Calculations on substitutional Ti on the Si site next to a missing C atom in 4H-silicon carbide (4H polytype, charge -1, spin 1/2, on the hexagonal site of C and the quasi-cubic site of Si, about Cs symmetry, nucleus: Si with 4 C at 1.85 to 1.89 Å, 3.12 Å from the atom with the most spin, mean of 2 alike) with PBEsol on HSE06 geometries (remark: the isotropic part lacks core polarization) yield a ²⁹Si a_iso of -11.1 MHz and an axial spin-dipolar term b of the ²⁹Si A-tensor (A∥ = a_iso + 2b) of 0.34 MHz.
With DD-PBE0 on HSE06 geometries, we obtain for substitutional B on the Si site next to an interstitial H atom in disilicon dinitride oxide [Cmc2₁, orthorhombic] (charge -1, spin 1/2, about C1 symmetry, nucleus: Si with 1 O at 1.64 Å and 3 N at 1.71 to 1.74 Å, 2.82 Å from the atom with the most spin) (remark: this charge is never the stable one; the isotropic part lacks core polarization) a ²⁹Si a_iso of -2.16 MHz and an axial spin-dipolar term b of the ²⁹Si A-tensor (A∥ = a_iso + 2b) of -0.49 MHz.
Calculations on a substitutional Ge impurity next to an interstitial Cr atom in c-silicon (charge +1, spin 5/2, about C2v symmetry, nucleus: Si with 4 Si at 2.33 to 2.35 Å, 4.8 Å from the atom with the most spin, mean of 2 alike) with hybrid DFT (HSE06) (remark: the isotropic part lacks core polarization) yield a ²⁹Si a_iso of -3.24 MHz and an axial spin-dipolar term b of the ²⁹Si A-tensor (A∥ = a_iso + 2b) of -0.18 MHz.
With PBEsol on HSE06 geometries, we obtain for substitutional C on the O site next to substitutional N on the O site in alpha-quartz silica (charge 0, spin 1/2, about C1 symmetry, nucleus: Si with 3 O at 1.61 to 1.63 Å and 1 N at 1.76 Å, 2.94 Å from the atom with the most spin) (remark: the isotropic part lacks core polarization) a ²⁹Si a_iso of -9.44 MHz and an axial spin-dipolar term b of the ²⁹Si A-tensor (A∥ = a_iso + 2b) of -2.44 MHz.